- Ca₈Mg₂Ag [C2/m, monoclinic]: DFT (r2SCAN) formation energy per atom -0.1 eV per atom
- Rb₄HgF₆ [R-3c, rhombohedral]: DFT (r2SCAN) formation energy per atom -2.6 eV per atom
- In₅Ga₂Sn₄ [C2/m, monoclinic]: DFT (r2SCAN) formation energy per atom 0.1 eV per atom
- Cu₃(SeO₃)₂F₂ [C2/m, monoclinic]: r²SCAN+rVV10 formation energy per atom -1.0 eV per atom
- LaMgCu₄ [F-43m, cubic]: DFT (r2SCAN) formation energy per atom -0.1 eV per atom
- CaCu₄As₂ [P4₂/mnm, tetragonal]: DFT (r2SCAN) formation energy per atom -0.4 eV per atom
- LaNbMnGe₂ [I-4m2, tetragonal]: DFT (r2SCAN) formation energy per atom -0.6 eV per atom
- Ba₂SrLaS₄ [P2/m, monoclinic]: r²SCAN+rVV10 formation energy per atom -2.4 eV per atom